- AsBiGa2 (P-4m2, No. 115): r²SCAN theoretical density 6.472 g/cc, nearest-neighbor distance averaged over all atoms 2.563 Å, unit cell dimension a 4.245 Å, lattice constant c 6.029 Å, average distance from Ga to its 4 nearest neighbors 2.606 Å
- C2CdHgN4 (R-3m, No. 166), 1/1 SL: HSE06 theoretical density 5.942 g/cc, nearest-neighbor distance averaged over all atoms 1.520 Å, unit cell dimension a 3.623 Å, lattice constant c 28.99 Å, average distance from Cd to its 6 nearest neighbors 2.396 Å, average distance from Hg to its 6 nearest neighbors 2.419 Å
- Ir3Nb (P63/mmc, No. 194): r²SCAN theoretical density 18.69 g/cc, nearest-neighbor distance averaged over all atoms 2.739 Å, unit cell dimension a 5.550 Å, lattice constant c 4.461 Å, average distance from Nb to its 12 nearest neighbors 2.768 Å; vs measured: Ir3Nb (L12, Pm-3m): density = 18.8 g/cm³
- AlGaHf2In2Ti2 (Pmm2, No. 25), 2/2 SL: r²SCAN theoretical density 8.700 g/cc, nearest-neighbor distance averaged over all atoms 2.851 Å, unit cell dimension a 2.979 Å, b-axis length 11.89 Å, lattice constant c 8.395 Å, average distance from Al to its 12 nearest neighbors 2.895 Å
- AgTi2Zr2 (Cmme, No. 67), 2/2 SL: r²SCAN theoretical density 6.537 g/cc, nearest-neighbor distance averaged over all atoms 2.865 Å, unit cell dimension a 4.369 Å, b-axis length 20.26 Å, lattice constant c 8.862 Å, average distance from Zr to its 12 nearest neighbors 3.114 Å
- Pb3S2Se2Sn (Pmm2, No. 25), 1/1 SL: r²SCAN theoretical density 7.159 g/cc, nearest-neighbor distance averaged over all atoms 2.860 Å, unit cell dimension a 4.271 Å, b-axis length 8.540 Å, lattice constant c 6.121 Å, average distance from S to its 6 nearest neighbors 3.035 Å
- MnCu2Ag2ZnAl2 (P4mm), 1 + 1 superlattice: PBEsol theoretical density 7.648 g/cc, nearest-neighbor distance averaged over all atoms 2.590 Å, unit cell dimension a 4.052 Å, lattice constant c 6.838 Å, average distance from Cu to its 12 nearest neighbors 2.648 Å, average distance from Ag to its 12 nearest neighbors 2.801 Å
- Co8Cu2NbTa (P-4m2, No. 115), 2/2 SL: r²SCAN theoretical density 9.989 g/cc, nearest-neighbor distance averaged over all atoms 2.470 Å, unit cell dimension a 4.681 Å, lattice constant c 13.24 Å, average distance from Nb to its 16 nearest neighbors 2.778 Å, average distance from Ta to its 16 nearest neighbors 2.772 Å
- Sr2Pt6BC (P4mm), 2 + 2 superlattice: r²SCAN theoretical density 13.86 g/cc, nearest-neighbor distance averaged over all atoms 2.284 Å, unit cell dimension a 4.035 Å, lattice constant c 20.14 Å, average distance from B to its 5 nearest neighbors 2.197 Å, average distance from C to its 5 nearest neighbors 2.156 Å
- Ge2HfNi2V (Pmm2, No. 25), 1/1 SL: r²SCAN theoretical density 9.488 g/cc, nearest-neighbor distance averaged over all atoms 2.442 Å, unit cell dimension a 3.061 Å, b-axis length 4.034 Å, lattice constant c 6.975 Å, average distance from V to its 14 nearest neighbors 2.807 Å
- BC2MoW (Pmm2, No. 25), 2/2 SL: r²SCAN theoretical density 11.19 g/cc, nearest-neighbor distance averaged over all atoms 1.880 Å, unit cell dimension a 2.853 Å, b-axis length 3.264 Å, lattice constant c 10.03 Å, average distance from W to its 8 nearest neighbors 2.307 Å
- Al4CoFe (P4/mmm, No. 123): PBEsol theoretical density 4.922 g/cc, nearest-neighbor distance averaged over all atoms 2.476 Å, unit cell dimension a 2.995 Å, lattice constant c 8.373 Å, average distance from Co to its 8 nearest neighbors 2.477 Å
- HgZn2SeTe2 (C222): r²SCAN theoretical density 7.106 g/cc, nearest-neighbor distance averaged over all atoms 2.651 Å, unit cell dimension a 4.258 Å, b-axis length 7.452 Å, lattice constant c 9.802 Å, average distance from Hg to its 4 nearest neighbors 2.845 Å
- Al2Co2Ga2Mn (P4/mmm, No. 123), 2/2 SL: PBEsol theoretical density 6.712 g/cc, nearest-neighbor distance averaged over all atoms 2.429 Å, unit cell dimension a 3.989 Å, lattice constant c 11.39 Å, average distance from Ga to its 12 nearest neighbors 2.644 Å, average distance from Al to its 12 nearest neighbors 2.652 Å
- cubic calcium metagermanate perovskite (Pm-3m, No. 221): HSE06 theoretical density 5.139 g/cc, nearest-neighbor distance averaged over all atoms 2.020 Å, unit cell dimension a 3.731 Å, average distance from Ge to its 6 nearest neighbors 1.865 Å; vs measured: CaGeO3 (perovskite, Pnma): density = 5.17 g/cm³
- SSeSn (I212121, No. 24), 1/1 SL: HSE06 theoretical density 4.010 g/cc, nearest-neighbor distance averaged over all atoms 2.450 Å, unit cell dimension a 6.044 Å, lattice constant c 10.05 Å, average distance from S to its 2 nearest neighbors 2.410 Å, average distance from Se to its 2 nearest neighbors 2.531 Å